Simulation summary

formula & space group & case & theory & remark & result \\
\hline
α-quartz silica & - & - & DFT-LDA & doubtful: it includes the strain energy of another functional's geometry & relative energy vs. the P41212 polymorph -25.87 meV per atom \\
MoSi4Ti & Amm2 & +2.4% biaxial strain in the (100) plane, other dimensions held & SCAN & - & N(E) within ~0.2 eV of EF 0.551 states/eV per atom \\
CHfSiTi & R3m & +3% biaxial strain in the (0001) plane & CHGNet 0.3.0 (machine-learned potential) & - & E(ε) − E(0) 14.13 meV per atom; mean in-plane stress σ∥ (positive = tensile) 4.911 GPa \\
Ni2SbV & Fm-3m & - & r²SCAN & - & N(E) within ~0.2 eV of EF 0.848 states/eV per atom; ⟨vF⟩ 2.456 10⁵ m/s; spin polarisation of the electronic states near the Fermi level 44.26 %; max. atomic spin moment ms 2.017 μB \\
thortveitite-type indium disilicate & - & - & GLLB-SC & - & theoretical smallest direct gap 5.575 eV \\
βII-lithium orthovanadate & - & at 3 GPa & GGA-PBEsol & doubtful & harmonic mean of the directional hole effective masses 2.774 mₑ \\
In3O6Sc & R3 & -0.75% biaxial strain in the (0001) plane & GGA-PBE & - & V/N 13.0 Å3/atom \\
CsCl-type iron monoaluminide & - & at 2.5 GPa & PBE+D2 & - & total magnetic moment per atom 0.33 μ_B/atom \\
ordered Hg0.5Zn0.5Se & P3m1 & - & Stillinger-Weber (force field) & without LO-TO splitting & highest-frequency Γ mode without LO–TO splitting 317 cm⁻¹ \\
O2PbSeZr & P4/mmm & at 10 GPa & GGA-PBE & without LO-TO splitting & highest-frequency Γ mode without LO–TO splitting 471 cm⁻¹ \\
As3In7P4 & R3m & - & GFN1-xTB (tight binding) & without LO-TO splitting & highest-frequency Γ mode without LO–TO splitting 347 cm⁻¹ \\
CdO4Sn3 & P4mm & - & rev-vdW-DF2 & - & theoretical density 6.127 g cm⁻³; mean nearest-neighbour (NN) spacing 2.230 Å; cell parameter a 3.920 Å; unit-cell parameter c 9.394 Å; average distance from the Cd site to its 4 nearest neighbors 2.206 Å \\